Ag2AuAl [P3m1], external pressure of 2.5 GPa; LAK; DOS within ~0.2 eV of E_F 0.169 states/eV per atom
body-centered tetragonal In; DFT (PBE); DOS within ~0.2 eV of E_F 0.432 states/eV per atom; Fermi-surface average of v_F 15.62 10⁵ m/s
fcc Nb; DFT-LDA; DOS within ~0.2 eV of E_F 1.502 states/eV per atom; Fermi-surface average of v_F 5.082 10⁵ m/s
TiPtSe4 [P-3m1], (0001) biaxial strain, ε = +2%; MS2; DOS within ~0.2 eV of E_F 0.250 states/eV per atom
MnFeNi6 [P4/mmm]; DFT (PBE); DOS within ~0.2 eV of E_F 0.722 states/eV per atom; spin polarization ratio near the Fermi energy -33.68 %; largest on-site spin moment 3.159 μ_B
FeMoAs2 [Pmn2_1], (100) biaxial strain, ε = -3%; DFT (PBE); DOS within ~0.2 eV of E_F 0.561 states/eV per atom; spin polarization ratio near the Fermi energy -62.41 %; largest on-site spin moment 1.875 μ_B; strain energy E_s 22.72 meV per atom; mean in-plane stress σ_∥ (positive = tensile) -7.852 GPa
ZrTi3Si2Ge2 [Pmmm]; DFT (PBEsol); DOS within ~0.2 eV of E_F 0.564 states/eV per atom
Zr2RuPtNi2Si4 [C222]; DFT (PBEsol); DOS within ~0.2 eV of E_F 0.498 states/eV per atom